Computed values

amorphous In-Ga-Zn oxide (In:Ga:Zn = 2:1:1), O atom (bonded to 4 In; to 2 In and 1 Ga without the defect; 2.58 Å from the defect) at interstitial H (charge -1; as H on metal; nearest metals Ga at 1.5 Å, In at 2.3 Å, In at 2.9 Å, In at 3.1 Å and In at 3.3 Å) by LAK on r2SCAN geometries (remark: such values missed their lab check; a learned potential made the glass; usually not the lowest form at this charge; includes a lasting rearrangement of the glass) → C_Q (e²qQ/h) of ¹⁷O 1.88 MHz
dissociative (e,2e) reaction of gas-phase GeCl3(NSi2H6) leading to neutral GeCl2(NSi2H6) and the Cl⁺ ion by PBE0-D3(BJ)//ωB97X-D3(BJ) (remark: not checked against measurements) → 0 K thermochemical threshold energy 16.81 eV
amorphous-phase Ta2O5, reaction Ta-O + HF → Ta-F + H-O of one molecule with one Ta-O bond, for one representative 2.07 Å Ta–O bond, attacked Ta coordinated by 6 O, leaving O by 3 Ta, at 106° and 106° to the breaking bond by PBE0-D3(BJ) on r2SCAN+rVV10 geometries (remark: not checked against measurements; a learned potential made the glass; the search is unsure in glasses with a metal) → E(pre-reaction complex) − E(empty glass) − E(free molecule) -0.11 eV
corundum (Al2O3), Ge_Al, charge -2, spin 1/2, about C3 symmetry, nucleus: Al with 6 O at 1.84 to 2.00 Å, 4.52 Å from the atom with the most spin, mean of 3 alike by DFT-HSE06 (remark: this charge is never the stable one) → aluminum-27 nuclear quadrupole coupling eQV_zz/h 2.46 MHz, EFG asymmetry (Vxx − Vyy)/Vzz 0.24, Voronoi atomic spin population ρ 0.002 electrons, PAW-sphere s spin population of the atom 0.001 electrons, p-orbital spin population in the atom's PAW sphere 0.001 electrons
β-Si3N4, C_N–C_Si complex, charge 0, Cs symmetry, atom: the defect's C nearest to C, with 1 C and 2 Si as neighbours by DFT-r2SCAN → maximum eigenvalue of the atom's 3×3 on-site Hessian block (all other atoms frozen) 32.8 eV/Å², middle eigenvalue of the on-site force-constant matrix with all other atoms held fixed 31.9 eV/Å², on-site IFC (softest axis, other atoms fixed) 11.5 eV/Å²
substitutional Ge on one Al site 5.8 Å below the Al-terminated RuAl(100) surface by BEEF-vdW on rescaled rev-vdW-DF2 geometries (remark: the same calculation in rev-vdW-DF2 missed its lab check on pure metals) → substitution energy of Ge for Al relative to bulk Ge and bulk Al 0.58 eV
the aqueous cleavage of the Si-O bond of Si(OSiH3)2(SiH3)-OSiH3 (a cluster model of silicon's native oxide) by HF with H3O⁺, 3 further explicit waters, etchant at 1 mol/L, its parts already together, associative path by LC-ωPBE-D3(BJ)/SMD//B3LYP-D4 (remark: this method missed its lab check; the change with temperature is unreliable) → log10 of the Eyring rate constant per bond (s⁻¹) at 80 °C and 1 M preassociated etchant 1.6
rock-salt TaC [Fm-3m, #225], O_C–V_C complex, in the energetically most favorable arrangement on its migration route by RPBE (remark: not checked against measurements) → V_rel 0.0 Å³
AlCl3 adsorbed on bare zinc-blende ZnS(110), coverage 0.82 per nm², intact by r2SCAN+rVV10 → min. d(Cl–Zn), adsorbate Cl to surface Zn 2.50 Å, min. d(Al–S), adsorbate Al to surface S 2.31 Å, largest change in d(Al–Cl) from the free to the adsorbed molecule 0.102 Å
Pt (111), bare, reaction Ru(tmm)(CO)3 → Ru(tmm)(CO)2* + CO* (Ru(tmm)(CO)3 = tricarbonyl(trimethylenemethane)ruthenium) at a full inhibitor layer of bis(dimethylamino)dimethylsilane (bound by SiMe2(NMe2)2 → SiC6H17N2* + ½ H2; 1.2 per nm²), less one molecule per cell,, at a gas pressure of 10 Pa, in a 1.67 nm² simulation cell by transition-state theory on r2SCAN+rVV10 (remark: not checked against measurements; the product can fall back, so it assumes a further step that takes 1 s; with estimated vibrations) → log₁₀ of the net reaction rate per surface site (s⁻¹) at 150 °C, side reactions ignored 2.4, log₁₀ of the net reaction rate per surface site (s⁻¹) at 250 °C, side reactions ignored 2.2, log₁₀ of the net reaction rate per surface site (s⁻¹) at 350 °C, side reactions ignored 2.1
gas-phase dissociative ionization e⁻ + B(OiPr)2 → B(OiPr) + OiPr⁺ (rearranged) + 2 e⁻ by CCSD(T)//ωB97X-D3(BJ) (remark: not checked against measurements) → 0 K thermochemical threshold energy 9.32 eV
O⁻ production from gas-phase ClO by electron attachment with Cl atom loss by r2SCAN-D4//ωB97X-D3(BJ) (remark: not checked against measurements) → 0 K thermochemical threshold energy 1.46 eV
diamond (C), V_C, M_tot = 0 μ_B at q = 0, M_tot = 1 μ_B at q = -1, metastable state at q = -1 by HISS (remark: the spin is unsure; may be a broken-symmetry spin state) → mass-weighted lattice relaxation ΔQ between the 0 and -1 charge states 0.40 amu^½ Å, maximum atomic displacement between charge states 0 and -1 0.05 Å
decomposition of adsorbed CH2CH to adsorbed CH2 and adsorbed CH on Al/Ni-terminated NiAl(110) by RPBE//rev-vdW-DF2 → reaction barrier measured from the adsorbed reactant 1.16 eV
unsupported 6-cation-layer HfO2 (110) slab cleaved from the tetragonal P42/nmc phase, reference cell for hkl: 3.6 × 3.6 × 5.2 Å, adsorbate loading per face: 1 HF per 26 Å² by one-shot HSE06 on r2SCAN+rVV10 orbitals and geometries (remark: not checked against measurements; it may have no barrier to the lower form; sensitive to the arrangement of H; only metastable; the k-mesh can miss a band edge) → ionisation energy I (mean of top and bottom faces) 8.52 eV, Eea averaged over the two sides 2.63 eV, theoretical band-gap energy (counting any surface states) 5.89 eV
amorphous In-Ga-Zn oxide (In:Ga:Zn = 1:3:6), O atom (neighbours Zn at 1.91 Å (which has 3 O), Ga at 1.93 Å (4 O), Zn at 1.99 Å (4 O), Zn at 2.17 Å (4 O); 2.67 Å from the defect) at an O vacancy (charge 0; the missing O was bonded to 1 Ga and 3 Zn; nearest metals Zn at 1.5 Å, Ga at 1.5 Å, Zn at 2.0 Å, Zn at 2.3 Å and Zn at 3.4 Å) by HSE06 ΔSCF on r2SCAN geometries (remark: not checked against measurements; a learned potential made the glass) → XPS chemical shift ΔEb of the O 1s level relative to its mean in the defect-free film 0.11 eV